First-principles data

Ba$_{2}$NiP (space group No. 160) was studied in r2SCAN+rVV10, where its mean Bader basin volume (Ba) equals 41.2 Å³, its mean Bader basin volume (Ni) equals 17.2 Å³ and its mean Bader basin volume (P) equals 24.0 Å³. Within r2SCAN, BaRuO$_{4}$ (space group No. 14) is found to have a shear modulus of 18.4 GPa, a Young's modulus of 49.0 GPa, a Poisson ratio of 0.33, a density of 4.85 g/cm³, a hydrostatic bulk modulus of 48.5 GPa and a universal anisotropy index of 1.8.